1. prereaction complex for gas-phase formation of Co(OOH)Cl and HCl from CoCl$_2$ and H$_2$O$_2$ by protonolysis, quartet state: ωB97X-D3(BJ) H-Cl distance (bond that the reaction forms) 2.27 Å, H-Cl Mayer bond order (bond that the reaction forms) 0.10
2. vacancy on the C site near the SiO$_2$-on-4H-SiC(11$\bar{2}$0) interface, in 4H-SiC, d = 5.3 Å from interface 1, site CN = 4 (Si): TASK (remark: one site in one model; shallow levels aren't counted) stable charge with the Fermi level at the VBM of 4H-SiC 2 e, stable charge with the Fermi level at the CBM of 4H-SiC -2 e
3. wurtzite AlN(0001) capacitor with Ru(0001) electrodes under short-circuit boundary conditions, 8 cation planes thick, hcp Ru strained to fit the film, abrupt single-domain model, with 1/3 N removed for each outermost cation at its top interface, polarized toward the top interface: RPBE on r2SCAN+rVV10 geometries (remark: the same calculation in HSE06 missed its lab check; a band edge may be pinned at the Fermi level) electron barrier (interface that the polarization points away from) 2.51 eV, electron barrier (interface that the polarization points toward) 0.18 eV, hole barrier (interface that the polarization points away from) 1.75 eV, hole barrier (interface that the polarization points toward) 4.07 eV
4. TaC in #225, I diffusing interstitially, lowest-energy state has I occupying a C site with that C displaced, I2 partial pressure 1 bar, assuming dilute solution and no compound: r2SCAN+rVV10 + harmonic transition-state theory on rescaled r2SCAN geometries and vibrations (remark: not checked against measurements; the small cell strains the interstitial, raising its energy; the small cell strains the saddle, raising its energy; a lower path may have been missed) log10 of the permeability in atoms/(m s) (100 °C) -245.2, log10 of the permeability in atoms/(m s) (400 °C) -128.2, log10 of the permeability in atoms/(m s) (800 °C) -73.9
5. O vacancy with added H and OH near the interface of HfO2/SiO2 on Si(001), 0.1 Å deep in a-SiO$_2$ from interface 1 (top (001) surface of Si): HISS (remark: one site in one model; a lower structure may be missing; not checked against measurements) binding energy (positive if bound) relative to a free H atom and a free OH radical (charge 0 before and after) 6.13 eV, binding energy (positive if bound) relative to a free H atom and a free OH radical (Fermi level at the VBM of Si) 6.13 eV, binding energy (positive if bound) relative to a free H atom and a free OH radical (Fermi level at mid-gap of Si) 6.13 eV, binding energy (positive if bound) relative to a free H atom and a free OH radical (Fermi level at the CBM of Si) 6.13 eV
6. Ir(111) with no preadsorbed species, band of the antisymmetric C-H stretch of CH2 bonded to C and Ir (one mode per cell) at the reacting site before the step ZnEt* → Zn* + Et* (earlier: ZnEt2 dissociates at its bond to Et), 1.0 nm² surface cell: r2SCAN+rVV10 (remark: such values missed their lab check in r2SCAN+rVV10; noisy force constants) harmonic wavenumber 3059 cm-1, anharmonic wavenumber (Morse estimate) 2923 cm-1, harmonic wavenumber with D in place of H 2268 cm-1
7. the second transition state in the aqueous oxidation of the Si-P bond of SiH2(OH)-PH2 (a cluster model of phosphorus-doped silicon) by ClO⁻, 3 further explicit waters, etchant at 1 mol/L, multistep oxidation; at this point: P-O forms, Si-P breaks and O-Cl breaks: ωB97M-V/SMD//B3LYP-D4 Si-P Wiberg bond order (bond to the leaving group) 0.76, intrinsic atomic orbital charge on the central Si 1.07 e, intrinsic atomic orbital charge on the leaving P -0.20 e
8. Ga vacancy near the pseudomorphic Al$_{0.5}$Ga$_{0.5}$N/GaN(0001) interface, 1.0 Å from interface 1 on the GaN side, GaN (0001) (Ga face) meets Al$_{0.5}$Ga$_{0.5}$N, 4 N bonded site, E$_F$ − E$_{VBM}$(GaN) = 0, elemental reference α-Ga: HSE (remark: one site in one model; a hybrid's energy for a metal is a doubtful reference; not checked against measurements) formation energy (charge 0) 7.80 eV, formation energy (charge -1) 9.16 eV, formation energy (charge -2) 10.97 eV, formation energy (charge -3) 13.19 eV
9. wet-etch step in which F⁻, with NH$_4$⁺ present, breaks the Si-Si bond of Si(OH)$_2$-Si on an edge of a ten-atom silicon cluster terminated by H (cluster model of the (100) Si face), in aqueous solution, 3 additional explicit water molecules, 1 M preassociated etchant, associative pathway: PBE0-D3(BJ)/SMD//B3LYP-D4 (remark: this method missed its lab check) Gibbs energy of the product complex relative to the separated reactants (25 °C) -47.7 kJ/mol
10. monoclinic HfO2 in P21/c, interstitial P, charge +3: GGA-PBEsol distance from P to O (the nearest O) 1.60 Å, stretching force constant between P and O (the nearest O) 24.1 eV/Å², distance from P to O (the 2nd to 3rd nearest O) 1.63 Å, stretching force constant between P and O (the 2nd to 3rd nearest O) 18.3 eV/Å², distance from P to Hf (the nearest Hf) 2.43 Å, stretching force constant between P and Hf (the nearest Hf) 16.9 eV/Å²
11. the transition state of the gas-phase ligand exchange Pt(CH2CHCH2)2 + SiCl(CH3)3 → Pt(CH2CHCH2)Cl + Si(CH2CHCH2)(CH3)3, singlet path, step 1 of 2: ωB97X-D3(BJ) Si-C distance (bond that the reaction forms) 3.57 Å, Si-C Mayer bond order (bond that the reaction forms) 0.00
12. monoclinic Ga$_2$O$_3$, substitutional Mg on the Ga site neighboring substitutional Be on the Ga site, charge -1, spin 1/2, on the Ga site with 4 O at a mean 1.84 Å and the Ga site with 6 O at a mean 2.00 Å, about C1 symmetry, nucleus: Ga with 4 O at 1.81 to 1.91 Å, 1.91 Å from the atom with the most spin: DD-PBE0 on HSE06 geometries (remark: the isotropic part lacks core polarization) isotropic ⁶⁹Ga hyperfine coupling a -80.3 MHz, axial ⁶⁹Ga hyperfine coupling b (A∥ = a + 2b) -1.39 MHz